Q: What does r²SCAN+D3(BJ)-ATM give for cubic NaAgLiRhH<sub>6</sub> (space group F-43m, #216) (remark: doubtful: the cell and its end members may not have kept one structure)?
A: The energy of mixing from Na2LiRhH6 and Ag2LiRhH6 in the Fm-3m structure is -7.808 meV/atom.